At the r2SCAN with HSE06 band edges level, Br_O in macedonite (PTO) (site 1b, first coordination shell 1 × Ti, average site–Ti distance 1.76 Å) (remark: a further charge may be stable; this method missed its lab check) shows a highest stable charge q of 1 e and a lowest stable charge state of 0.00 e.

At the DD-RSH-CAM level, Asᵢ in BiSbTe₃ (P2/m, #10) (chemically ordered alloy) (remark: a lower state may be missing; a charge may not be stable; a further charge may be stable; this method missed its lab check) shows a highest stable charge q of 3 e and a lowest stable charge state of -1 e.

According to r2SCAN with HSE06 band edges, Na_Al in ordered AlSb₀.₁₂₅As₀.₈₇₅ (F4̄3m, #216) (ordered alloy, 16e Wyckoff site, 4-fold As coordination, average bond length 2.48 Å) (remark: a further charge may be stable) has a highest stable charge q of 0.00 e and a lowest stable charge state of -2 e.

At the HSE06 level, Fe on B's site in Al7BN8 (Cm) (an ordered alloy) (remark: this method missed its lab check) shows a highest stable charge q of 1 e.

At the DD-RSH-CAM level, interstitial H in 2H-MoTe2 (P63/mmc) (remark: this method missed its lab check) shows a highest stable charge q of 1 e and a lowest stable charge state of 0.00 e.

According to HSE06, Sb_Ge in ordered GeSe₀.₂₅S₀.₇₅ (P1̄, #2) (atomically ordered alloy, substitution at the 2i Wyckoff site, 3 neighbouring S atoms, average site–S distance 2.44 Å) (remark: this method missed its lab check) has a highest stable charge q of 1 e and a lowest stable charge state of -1 e.

According to HSE06, In_Zn in ordered Mg₀.₅Zn₀.₅O (Pmc2₁, #26) (chemically ordered alloy) (remark: a lower state may be missing; a further charge may be stable; this method missed its lab check) has a highest stable charge q of 1 e and a lowest stable charge state of 0.00 e.

According to HSE06, Ir_In in ordered In₀.₁₂₅Al₀.₈₇₅N (Cm, #8) (chemically ordered alloy) has a highest stable charge q of 2 e and a lowest stable charge state of -2 e.

At the DD-RSH-CAM level, Au_Mg in ordered Mg₀.₂₅Zn₀.₇₅Se (P4̄3m, #215) (chemically ordered alloy) (remark: this method missed its lab check) shows a highest stable charge q of 1 e and a lowest stable charge state of -1 e.

At the r2SCAN with HSE06 band edges level, B_N in ordered Sc₀.₁₂₅Al₀.₈₇₅N (Cm, #8) (alloy with ordered site occupancy, 2a crystallographic site with 4 adjacent aluminum atoms, 1.94 Å away on average) (remark: a further charge may be stable) shows a highest stable charge q of 6 e.

At the DD-RSH-CAM level, Li_Ba in rhombohedral BTO (remark: a further charge may be stable; this method missed its lab check) shows a highest stable charge q of 3 e and a lowest stable charge state of -1 e.

According to r2SCAN with HSE06 band edges, Siᵢ in ordered In₀.₂₅Al₀.₇₅As (P4̄3m, #215) (chemically ordered alloy) (remark: a lower state may be missing; the guest may have taken a host atom's site; a further charge may be stable) has a highest stable charge q of 4 e.

According to r2SCAN with HSE06 band edges, Ag on Ge's site in alpha-quartz GeO2 (P3121) (remark: a further charge may be stable) has a highest stable charge q of 3 e and a lowest stable charge state of -3 e.

At the DD-RSH-CAM level, Be_Al in ordered Ga₀.₅Al₀.₅Sb (P4̄m2, #115) (chemically ordered alloy) (remark: this method missed its lab check) shows a highest stable charge q of 0.00 e and a lowest stable charge state of -1 e.

According to r2SCAN with HSE06 band edges, Pdᵢ in ordered In₀.₅Al₀.₅P (P4̄m2, #115) (remark: a lower state may be missing; a further charge may be stable) has a highest stable charge q of 1 e and a lowest stable charge state of 0.00 e.

At the r2SCAN with HSE06 band edges level, Pd_Li in ferroelectric lithium niobate (remark: a further charge may be stable) shows a highest stable charge q of 3 e and a lowest stable charge state of -1 e.

According to HSE06, As substituting for Mo in free-standing monolayer 2H-MoS₂ has a highest accessible stable charge state q of 1 e and a most negative stable charge state of -1 e.

At the DD-RSH-CAM level, Te on C's site in B4C (Cm) (on the 2a site with 6 B neighbours at a mean 1.74 Å) (remark: a further charge may be stable) shows a highest stable charge q of 2 e and a lowest stable charge state of -2 e.

At the HSE06 level, Re_Si in silicon carbodiimide nitride (Si₂CN₄) (Aea2, #41) shows a highest stable charge q of 2 e.

According to HSE06, an adatom of N on free-standing monolayer 1T-HfSe2 (remark: a further charge may be stable) has a highest accessible stable charge state q of 1 e and a most negative stable charge state of 0.00 e.

According to DD-RSH-CAM, Hf on Sn's site in alpha-SnO (P4/nmm) (remark: a charge may not be stable; a further charge may be stable; this method missed its lab check) has a highest stable charge q of 2 e.

At the HSE06 level, Sn_Se in ordered GeSe₀.₇₅S₀.₂₅ (P1̄, #2) (atomically ordered alloy, substitution at the 2i Wyckoff site, 3 neighbouring Ge atoms, average site–Ge distance 2.57 Å) (remark: a further charge may be stable) shows a highest stable charge q of 4 e.

According to DD-RSH-CAM, Au_Mg in magnesium aluminate spinel (Fd3̄m, #227) (remark: the carriers may be the host's own; a charge may not be stable; a further charge may be stable; this method missed its lab check) has a highest stable charge q of 3 e.

At the HSE06 level, Liᵢ in ordered Ga₀.₈₇₅Al₀.₁₂₅As (F4̄3m, #216) (chemically ordered alloy) (remark: a lower state may be missing; this method missed its lab check) shows a highest stable charge q of 1 e and a lowest stable charge state of 0.00 e.

According to r2SCAN with HSE06 band edges, Ag_Y in rhombohedral yttrium oxyfluoride (R3̄m, #166) (remark: the carriers may be the host's own; a charge may not be stable; a further charge may be stable) has a highest stable charge q of 2 e.

At the r2SCAN with HSE06 band edges level, Na_Mg in ordered Mg₀.₁₂₅Zn₀.₈₇₅Se (F4̄3m, #216) (chemically ordered alloy) (remark: a further charge may be stable; this method missed its lab check) shows a highest stable charge q of 0.00 e and a lowest stable charge state of -1 e.

At the r2SCAN with HSE06 band edges level, interstitial Mn in zinc-blende BP (F-43m) (remark: a lower state may be missing; a further charge may be stable; a charge may not be stable) shows a highest stable charge q of 2 e.

According to DD-RSH-CAM, Mo on Zn's site in Zn4SeS3 (P-43m) (an ordered alloy) has a highest stable charge q of 2 e and a lowest stable charge state of -1 e.

According to HSE06, Cd_Hf in ordered Hf₀.₅Zr₀.₅O₂ (P2₁, #4) (chemically ordered alloy) (remark: a further charge may be stable) has a highest stable charge q of 0.00 e and a lowest stable charge state of -2 e.

At the r2SCAN with HSE06 band edges level, O on P's site in InAl3P4 (P-43m) (an ordered alloy) (remark: a further charge may be stable; this method missed its lab check) shows a highest stable charge q of 1 e and a lowest stable charge state of -1 e.

At the HSE06 level, N_Te in zincblende cadmium telluride (remark: not checked against measurements) shows a highest stable charge q of 0.00 e and a lowest stable charge state of -1 e.

At the r2SCAN with HSE06 band edges level, Mnᵢ in ordered Ga₀.₇₅Al₀.₂₅P (P4̄3m, #215) (chemically ordered alloy) (remark: a lower state may be missing) shows a highest stable charge q of 2 e and a lowest stable charge state of 0.00 e.